Calculated properties

| Formula | Space group | System | Method | Remark | Result |
|---|---|---|---|---|---|
| dried amorphous SiO2, with strained, exposed Si and 1.4 free OH per nm² | - | reaction RuO4 → RuO3* + O* (opening one of the surface's Si-O bonds), 1.45 nm² cell | r2SCAN+rVV10 | not checked against measurements; one patch of a glass that a learned potential made; the slab has a lower form | reaction energy before product desorption, relative to the separated reactants, with the surface annealed -0.79 eV |
| cleavage of the Hf–O bond of the hafnium silicate cluster model HfF3-OSi(OH)3 by HF2⁻ in water | - | 3 further explicit waters, etchant at 1 mol/L, an alternative to the lowest path found, a path on which the metal first binds the new group | PBE0-D3(BJ)/SMD//B3LYP-D4 | this method missed its lab check; the metal has fewer neighbors than in many solids, so may react far more easily than its film; the metal may hold too few waters; ωB97M-V's barriers on metals are below measured ones; forms with a further bridge, which can be much lower, were left out | Gibbs free energy of activation ΔG‡ at 25 °C for the greatest climb from the reactants or any previously reached minimum 42.9 kJ/mol |
| AlI2(a) → AlI(a) + I(a) on the Al-terminated (110) face of Al3Ta | - | - | optB88-vdW//rev-vdW-DF2 | the same calculation in rev-vdW-DF2 missed its lab check; the top lies below the separated reactants or products | reaction barrier measured from the adsorbed reactant 0.31 eV |
| low-density non-crystalline InGaZnO4 (mass density 5.24 g/cm³) | - | O atom (bonded to 1 In, 1 Ga and 1 Zn at 1.87 to 2.12 Å), defect-free, quenched sample 1 | HSE06 on r2SCAN geometries | such values missed their lab check; a learned potential made the glass | ¹⁷O NMR quadrupolar coupling parameter C_Q 4.98 MHz |
| amorphous HfOF2 (a-HfOF2) | - | reaction HfCl* + F* + SiCl4(g) → HfCl2* + SiFCl3(g) at a top Hf atom (originally bonded to 6 F), 1.39 nm² cell | r2SCAN+rVV10 | not checked against measurements; one site of one small amorphous model | reaction energy of ligand uptake -0.43 eV |
| amorphous 4:2:3 indium-gallium-zinc oxide | - | O atom (bonded to 2 In and 1 Ga; 2.76 Å from the defect) at an O vacancy holding one H (charge -1; as H on metal; the missing O was bonded to 2 In and 1 Ga; nearest metals In at 1.9 Å, In at 2.1 Å, Ga at 2.9 Å, In at 3.1 Å and Ga at 3.2 Å) | HSE06 on r2SCAN geometries | such values missed their lab check; a learned potential made the glass; it may ionize in a larger cell; metals trap two of the electrons, and in HSE06 such forms are almost never as stable as charge +1; includes a lasting rearrangement of the glass | ¹⁷O NMR quadrupolar coupling parameter C_Q 4.86 MHz |
| the reaction OH* → H* + O* on Mo/Si-terminated tetragonal MoSi2(110) | - | - | rev-vdW-DF2 | - | d(O–H) at the transition state for the bond being cleaved 1.36 angstrom; abs(ν_imag) at the TS, rigid slab 1402 cm⁻¹; net Bader charge of the adsorbate at the transition state -1.26 e; zero-point energy correction to the forward activation energy -0.18 eV |
| formation of [Cu(C3H4N2)(OH)] and 3 H2O from [Cu(H2O)4]⁺ and C3H3N2⁻ in aqueous solution | - | ligand, in any protonation state: pyrazole | ωB97M-V/SMD//B3LYP-D4 with 12 explicit outer waters | this method missed its lab check; the method's mean absolute error on like measurements is 1.8 log units | base-10 logarithm of the binding constant K at 25 °C 10.3; ΔG°_rxn(25 °C) -58.7 kJ/mol |
| amorphous 1:2:1 indium-gallium-zinc oxide | - | O atom (bonded to 2 Ga and 1 Zn; 2.97 Å from the defect) at interstitial H (charge -1; as H on metal; nearest metals Zn at 1.6 Å, In at 2.2 Å, Ga at 2.2 Å, Ga at 3.3 Å and Zn at 3.6 Å) | r2SCAN | such values missed their lab check; a learned potential made the glass; usually not the lowest form at this charge; includes a lasting rearrangement of the glass | ¹⁷O NMR quadrupolar coupling parameter C_Q 3.30 MHz; EFG asymmetry parameter η 0.69 |
| monoclinic HfO2 | P21/c, monoclinic | N incorporated on the O sublattice adjacent to H at an interstitial site (N_{O}–H_{i}), on the O site with 3 Hf neighbours at a mean 2.08 Å, net spin 0 μB at charge +2 and 1 μB at charge +1 | HISS | a lower electronic state was found; one charge is never the lowest (negative U); one vibration describes it poorly; such values missed their lab check | mean number of phonons emitted (Huang–Rhys factor) on relaxing in charge state +2 from the charge +1 geometry 43; energy of the effective phonon mode at charge +2, 1D configuration coordinate for the +2/+1 transition 84 meV; mean number of phonons emitted (Huang–Rhys factor) on relaxing in charge state +1 from the charge +2 geometry 110; energy of the effective phonon mode at charge +1, 1D configuration coordinate for the +2/+1 transition 34 meV |
| gas-phase reaction SiF3(OiPr) → SiHF3 + Me2CO | - | - | transition-state theory on PBE0-D3(BJ) | not checked against measurements | common logarithm of the unimolecular rate coefficient in the high-pressure limit (s⁻¹), 200 °C -17.9; common logarithm of the unimolecular rate coefficient in the high-pressure limit (s⁻¹), 300 °C -12.5; common logarithm of the unimolecular rate coefficient in the high-pressure limit (s⁻¹), 400 °C -8.7 |
| niobium–bismuth neutral-atom pair in isolation | - | lowest electronic state found, spin-unrestricted | scalar-relativistic r2SCAN | - | ⟨S²⟩ value at R = 1.5 Å 6.03; ⟨S²⟩ value at R = 1.6 Å 6.04; ⟨S²⟩ value at R = 1.8 Å 6.06; ⟨S²⟩ value at R = 2 Å 2.04; ⟨S²⟩ value at R = 2.2 Å 2.13; ⟨S²⟩ value at R = 2.4 Å 2.48 |
| bare (111) face of copper | - | tetrakis(dimethylamido)hafnium adsorbed on a full inhibitor layer of butylamine (bound by BuNH2 → C4H10N* + ½ H2; 6.1 per nm²), less one molecule per cell,, 1.48 nm² cell, gas at 10 Pa | transition-state theory on r2SCAN+rVV10 | not checked against measurements; with estimated vibrations | log10 of the equilibrium fractional coverage by the intact molecule at 250 °C, ignoring reactions -9.9 |
| the reaction SiCl* → Cl* + Si* on Co/Si-terminated CoSi(100) | - | - | harmonic transition-state theory on RPBE//rev-vdW-DF2 | - | log10(k_1/s⁻¹), forward step, T = 200 °C 11.7; log10(k_1/s⁻¹), forward step, T = 300 °C 11.8; log10(k_1/s⁻¹), forward step, T = 400 °C 11.9; log10 of the reverse rate constant in s⁻¹ at 300 °C, per site at unit coverages 11.5 |
| surface reaction cyclo[C(CH2CH3)CH2CH2CH2CHCH](ads) → cyclo[C(CH2CH3)CH2CH2CHCHCH](ads) + H(ads) on Ru(10-15) | - | - | rev-vdW-DF2 | - | d(C–H) at the transition state for the bond being cleaved 1.49 angstrom; abs(ν_imag) at the TS, rigid slab 775 cm⁻¹; net Bader charge of the adsorbate at the transition state -0.23 e; zero-point energy correction to the forward activation energy -0.12 eV |
| 3C-SiC | - | Cr incorporated on the Si sublattice (Cr_{Si}), in its lowest form at each charge | HSE06 | not checked against measurements | formation energy relative to the unstrained crystal at -1.5% hydrostatic volume strain, defect charge 0 62 meV; formation energy relative to the unstrained crystal at +1.5% hydrostatic volume strain, defect charge 0 -61 meV; strain-induced change in formation energy of the defect in charge state 0, most favourable orientation, (001) biaxial strain of -2% 94 meV; strain-induced change in formation energy of the defect in charge state 0, most favourable orientation, (001) biaxial strain of +2% -121 meV; change in defect formation energy at -1% strain under uniaxial stress along [110] for charge state 0, most favorable orientation 26 meV; change in defect formation energy at +1% strain under uniaxial stress along [110] for charge state 0, most favorable orientation -31 meV |
| AlN | - | Si incorporated on the N sublattice (Si_{N}), net spin 2 μB at charge +1 and 1 μB at charge 0 | DD-r2SCAN | the carrier changes its orbital on the way; from an extrapolated curve; such barriers missed their lab check, and real ones can be far lower | classical barrier for hole capture at charge state 0 (configuration-coordinate diagram) 1.79 eV |
| (N2)_i in a-InGaO (In:Ga = 1:5) | - | charge 0, as an N2 molecule, with N bonded to no metal, and N bonded to no metal | r2SCAN | a learned potential made the glass | d(N–N) 1.096 angstrom; highest harmonic vibrational frequency of the defect atoms (host fixed) 2366 cm⁻¹; ⟨q_Bader⟩ of those N atoms -0.04 e |
| reaction CuCl* → Cu* + Cl* on Al-terminated θ-CuAl2(001) precovered with 4.1 CH3 per nm² | - | 1.46 nm² cell | rev-vdW-DF2 | this method puts whole depositions too far uphill; the surface itself rearranges; an adsorbed state may be short-lived; it may split as it lands; an adsorbed atom has sunk below the surface | ΔE of reaction with adsorbates at infinite separation -0.57 eV |
| a-Al2O3 (7.2 OH/nm²) | - | reaction O-H* + MoOF4 → O-MoOF3* + HF at a full inhibitor layer of (dimethylamino)trimethylsilane (bound by SiMe3(NMe2) + H* → SiC3H9* + C2H7N; 2.7 per nm²), less one molecule per cell,, 1.11 nm² cell, gas at 10 Pa | transition-state theory on r2SCAN+rVV10 | not checked against measurements; one patch of a glass that a learned potential made; the slab has a lower form; with estimated vibrations | base-10 logarithm of the product desorption rate constant in s⁻¹ at 400 °C 6.9; lg of the reactive collision probability at the surface at 400 °C 0.0 |
| CH2/Si(100)-(2×1)-Cl (one Cl bonded to each dimer atom) | - | coverage 0.85 per nm², reacted: its C on 2 Si, inserted into a surface bond, and in the surface 1 Si-Si bond opened | ωB97M-V//r2SCAN+rVV10 | not checked against measurements; other products may be lower | reactive adsorption energy relative to the gas-phase molecule (negative = exothermic) -5.16 eV |
| an extra Ir atom in amorphous Ta4N | - | relaxed from the largest voids, mean over sites | PBEsol on r2SCAN geometries | the same calculation in r2SCAN missed its lab check; a learned potential made the glass; other atoms move most in some hops; single hops understate the barrier to diffusion | single-hop diffusion barrier, easiest hop 2.25 eV; solution energy at the saddle point of the lowest-barrier hop, relative to bulk Ir 1.02 eV |
| Ir | Fm-3m | free-standing 0.22 nm thick (111) film, 1 atomic layer | r2SCAN | the relaxation wasn't fully converged; magnetic here, unlike the bulk, perhaps spuriously | largest local magnetic moment on any atom 1.32 μ_B; net magnetic moment per 1-atom cell (sum of atomic moments) 1.32 μ_B |
| H⁻ formation from gaseous MoH6 by electron-induced ion-pair dissociation, leaving a rearranged MoH5⁺ fragment | - | - | B2GP-PLYP-D3(BJ)//ωB97X-D3(BJ) | not checked against measurements | thermodynamic threshold energy at 0 K 9.46 eV |